Simulation summary

Calculations on the O_N-C_N associate in aluminum nitride (charge +1, spin 1/2, about C1 symmetry, nucleus: Al with 3 N at 1.86 to 1.89 Å and 1 C at 2.04 Å, 2.04 Å from the atom with the most spin) with HSE06 yield an aluminum-27 nuclear quadrupole coupling eQV_zz/h of 10.9 MHz, an asymmetry of the EFG tensor of 0.33, a spin-up minus spin-down electron count in the atom's Voronoi cell of 0.087 electrons, a s-projected spin magnetization within the atom's PAW sphere of 0.007 electrons, a p contribution to the site's PAW-sphere spin magnetisation of 0.041 electrons and an atomic d spin population ρ_d (PAW sphere) of 0.016 electrons.
With HSE06 ΔSCF on r2SCAN+rVV10 geometries, we obtain for a C atom (in C4H10Al; bonded to 3 H and C; C-C 1.53 Å) of the adsorbed product of the step O-H* + AlEt3 → O-AlEt2* + C2H6 on amorphous Ta2O5 with a surface OH density of 4.7 nm⁻² (surface coverage 0.79 nm⁻²) (remark: its lab check passed, but had no case like this; one small patch, and a learned potential made the glass; the surface is metastable, as it has a lower form; the product may have lower forms) an E_B(C 1s) (adsorbate-free surface E_vac = 0, calibrated to one experimental line) of 289.22 eV.
Calculations on an O vacancy holding one H in amorphous In-W oxide (In:W = 5:1) (q = -1, μ₃-H with r(In–H) = 2.03, 2.09, 2.32 Å and shortest r(O···H) = 2.51 Å) with r²SCAN (remark: a learned potential made the glass; this method's wavenumbers just missed their lab check) yield an ω_max of H (harmonic) of 1090 cm^-1 and a H Bader charge of -0.54 e.
With rev-vdW-DF2 on r2SCAN+rVV10 geometries, we obtain for one Ar atom in a-Y2Si2O7 (remark: not checked against measurements; a learned potential made the glass; in some cells one of the path's saddles is unconfirmed, so the barrier may be too low, or a lower path may be missing) a median of E_TS − E_gas for permeation over 5 cells (TS: highest point of the easiest path through the glass, gas: free-gas reference state) of 3.70 eV and a median of E_TS − E_min for diffusion over 5 cells (TS: highest point of the easiest path through the glass, min: lowest-energy site) of 3.00 eV.
With RPBE ΔSCF on r2SCAN+rVV10 geometries, we obtain for a Si atom (bonded to H, and to O and 2 Ru of the surface) of intact adsorbed SiH2 on Ru(0001), with a quarter layer of O in hcp hollows (2×2) (coverage 0.99 per nm²) (remark: not checked against measurements; a bond of the surface opens) a Si 2p3/2 BE shift from Si with 2 bonded H neighbors in SiH2 vapor (WF of the adsorbate-free surface added) of -3.57 eV.
With r2SCAN+rVV10, we obtain for the removal of one surface atom as ZnBr2(g) on initially bare wurtzite-structure ZnO(10-10) in which each of 3.0 O per nm² has been replaced by 2 Br (1.34 nm^2 surface supercell) (remark: not checked against measurements; a rebuilt layer, which a real surface needn't reach; an upper bound) an energy of removal at the most favourable site found, using surface ligands where any are needed of 2.72 eV.
Calculations on gaseous Si(OMe)3(dmae) (name: (2-dimethylaminoethoxy)trimethoxysilane) with ωB97M-V without VV10//ωB97X-D3(BJ) yield a net dipole moment of 1.38 D.
With r2SCAN+rVV10, we obtain for GaN(0001):F (3 F per 4 top Ga) + 1.9 HF nm⁻² (1.05 nm^2 surface supercell) (remark: a rebuilt layer, which a real surface needn't reach; the polar slab has an unscreened field) an average Bader charge before modification on lifted surface N bonded to 2 added H of -1.67 e, a mean Bader charge after the modification, lifted surface N bonded to 2 H of the added atoms of -1.33 e, an average length on the unmodified surface of the back bonds to Ga that stay intact, for surface N later lifted and bonded to 2 added H of 1.910 Å and an average post-modification N–Ga bond distance over the unbroken backbonds of lifted surface N coordinated to 2 added H of 1.999 Å.
With r2SCAN+rVV10, we obtain for an antiparallel bilayer of Bi2Te3 sliding from AbCaB CbAcB to AbCaB AcBaC stacking (sites lettered from the bottom, anions in capitals) (remark: this method missed its lab check) a shear domain-wall width w from the Frenkel-Kontorova (FK) model of 3.55 nm.
Calculations on an intermediate of the gas-phase ligand exchange CuI + BCl3 → CuCl + BCl2I (singlet, with both the old and the new bonds) with ωB97X-D3(BJ) yield a ΔS with respect to the free reactants at 298 K and 1 bar of -134.9 J/(mol K) and a Hirshfeld fragment charge (first reactant) of 0.30 e.
With RPBE, we obtain for Ru on Pt(111)-supported pseudomorphic bilayer Cu (one adatom) (remark: the same calculation in r2SCAN+rVV10 missed its lab check on metal adatoms; the adatom is metastable, as it's lower once it enters or rearranges the surface; the adatom is partly embedded, or the surface buckles under it; functionals disagree on its spin; the added element's arrangement is assumed) an E_ads (vs. isolated atom, negative = bound) of -3.257 eV.
Calculations on a pair made of a native C interstitial and a vanadium-for-Si substitution in 4H-silicon carbide (4H structure, net charge 0, Cs-symmetric geometry) with HSE06 at r2SCAN's lattice yield a bond length r(C–C) in the defect center of 1.342 Å.
With rev-vdW-DF2, we obtain for CH3CH2I(a) → CH2CH2I(a) + H(a) on the Rh(111) surface with a preadsorbed iodine density of 5.0 atoms/nm² (cell cross-section 1.01 nm^2) (remark: not checked against measurements; an adsorbed state may be short-lived) a surface reaction energy ΔE, each adsorbate in its own cell of 0.61 eV.
Calculations on the removal of one surface atom as AuCl2(g) on Au(111) + 10.3 Cl/nm² (adsorbed on the bare surface) (0.87 nm^2 surface supercell) with r2SCAN+rVV10 (remark: not checked against measurements; a rebuilt layer, which a real surface needn't reach; an upper bound) yield an energy of removal at the most favourable site found, using surface ligands where any are needed of 1.81 eV.
Calculations on interstitial molecular H2 in amorphous InGaZnO4 with DD-PBE0 (remark: a learned potential made the glass; not checked against measurements) yield a σ of the lowest single-hop migration energy E_m of H2 over void-adjacent sites (q = 0) of 0.34 eV.
With r2SCAN on r2SCAN+rVV10 geometries, we obtain for a free-standing (001) film of 6 cation layers cut from polar orthorhombic (Pca21) HfO2 (polar axis c, with 1 HF taken up on each face per 26 Å² cell, faces named by its polarization as cut) (remark: not checked against measurements; the film left that phase as it relaxed, and what it became depends on the search) a slab energy in excess of the bulk crystal and free HF at 0 K, divided by the total area of both surfaces of 0.056 J m⁻² and a relative energy ΔE taking the bulk m-phase (P21/c) and isolated HF at 0 K as zero of 76.9 meV per cation.
With HSE06, we obtain for Co_Ga in β-gallium oxide (Ga site with 6 O ligands, mean bond length 2.00 Å, net spin moment 0 μB when the charge is 0 and 1 μB when it is -1, metastable geometry at charge -1) (remark: the spin is unsure; a lower electronic state was found; the host also self-traps holes; such energies were too low in their lab check) a vertical emission energy for radiative hole capture at charge state -1 of 1.96 eV.
With r²SCAN, we obtain for an In atom (with a share of the trapped electrons; neighbours O at 2.07, 2.11, 2.21 and 2.64 Å; nearest metal In at 2.74 Å; 3.52 Å from the defect) at interstitial H (charge -1; as a hydroxyl; nearest metals Zn at 2.4 Å, Zn at 2.5 Å, Ga at 2.5 Å, In at 2.8 Å and Ga at 3.0 Å) in non-crystalline In–Ga–Zn oxide with [In]:[Ga]:[Zn] = 2:1:3 (remark: not checked against measurements; a learned potential made the glass; metals trap two of the electrons, and in HSE06 such forms are almost never as stable as charge +1; includes a lasting rearrangement of the glass; without the cell's charged background, about 0.2 eV higher per unit of positive charge; with the core hole its sign may differ) an initial-state ΔBE(In 1s) vs. the In mean in the defect-free film of 0.42 eV and an initial-state chemical shift of the In 1s XPS binding energy from the same atom's defect-free value of 0.26 eV.
With r²SCAN, we obtain for a Zn atom (bonded to 4 O; 3.00 Å from the defect) at an O vacancy holding two H (charge 0; as two H on metals; the missing O was bonded to 4 Zn; nearest metals Zn at 2.0 Å, Zn at 2.1 Å, Zn at 2.4 Å, Zn at 2.8 Å and Zn at 2.9 Å) in amorphous Ga-Zn oxide (Ga:Zn = 1:5) (remark: not checked against measurements; a learned potential made the glass; includes a lasting rearrangement of the glass; with the core hole its sign may differ) an initial-state ΔBE(Zn 1s) vs. the Zn mean in the defect-free film of -0.34 eV and an initial-state chemical shift of the Zn 1s XPS binding energy from the same atom's defect-free value of -0.37 eV.
With HSE06-D3(BJ)//r2SCAN+rVV10, we obtain for the etch step (*Si)(*SiH)2Si(OH) + OH(g) → Si-O-Si, with the radical bridging the two atoms whose bond has parted (OH• breaking the Si-Si chain bond) on mono-H-terminated Si(110), one H per top-layer Si (1.25 nm^2 surface supercell) (remark: not checked against measurements) an E(product) − E(separated reactants) of -1.94 eV.
Calculations on MgZnO2 (Pmc21) with Nb on 3.12% of the Mg sites (6.6×10²⁰ cm⁻³) (ordered alloy, periodic array of neutral dopants, at the undoped r2SCAN lattice, no spin-orbit coupling) with LAK on r2SCAN geometries (remark: not checked against measurements) yield a computed intrinsic band gap of the host material of 2.854 eV.
Calculations on N-on-O substitution close to the Al2O3/GaN(0001) heterointerface (in a-Al2O3, 1.1 Å from interface 1 with the Ga face (0001) of GaN, bonded to 2 Al and 1 Ga) with HSE06 (remark: one site in one model; one charge is only metastable; the glass itself may hold the carrier; includes a wider rearrangement of the stack; its depth differs with its charge; this method missed its lab check; includes rebonding) yield a configuration coordinate displacement ΔQ for the +1/0 transition of 8.5 amu^½ Å.
Calculations on Cl_S in 2H-tungsten disulfide [P6_3/mmc] (M_tot = 0 μ_B at q = +1, M_tot = 1 μ_B at q = 0) with r²SCAN (remark: such values missed their lab check) yield a ΔE_rel at q = +1, initial geometry q = 0 of 0.26 eV, a Huang–Rhys factor S for relaxation in charge state +1 from the geometry of charge state 0 of 9.5, an effective phonon energy at charge +1, +1/0 configuration coordinate of 28 meV, an effective phonon energy at charge 0, +1/0 configuration coordinate of 14 meV and a full width at half maximum of the emission band at 0 K for hole capture at charge 0 of 0.21 eV.
Calculations on the reaction Sn* + 4 F* + 3 Zn(C2H5)2(g) → Sn vacancy + SnF(C2H5)3(g) + 3 ZnF(C2H5)(g) at a top Sn atom (originally bonded to 6 F) on SnF4(001) (1.65 nm² cell) with HSE06-D3(BJ)//r2SCAN+rVV10 (remark: r2SCAN+rVV10 missed its lab check on which materials etch) yield an overall reaction energy per removed atom of 2.19 eV.